Simulation summary

Task: estimate the HSE06-D3(BJ)//r2SCAN+rVV10 with a ωB97M-V cluster correction result for the reaction SiH3Cl(g) → SiH2Cl* + H* (dissociative adsorption) at the two atoms of one dimer (bare Ge and bare Ge) on 2×1-reconstructed Ge(001), otherwise Cl-terminated (2.56 nm² surface cell) (remark: not checked against measurements).
Answer: adsorption energy before reaction (negative if bound) -0.63 eV and reaction energy (from the separated reactants to the product) -1.84 eV

Q: What does r2SCAN+rVV10 give for the reaction Ga(CH3)3(g) + H* → Ga(CH3)2* + CH4(g) (exchange with a surface group; the two bonds swap partners) at a surface Ge atom next to Si on H-terminated Si(001)-(2×1) (2.36 nm² supercell) (remark: not checked against measurements)?
A: The adsorption energy before reaction (negative if bound) is -0.46 eV, the reaction energy (from the separated reactants to the separated products) is -1.14 eV, the reaction energy (from the separated reactants to the adsorbed products, before desorption) is -1.33 eV and the desorption energy of the gaseous product is 0.18 eV.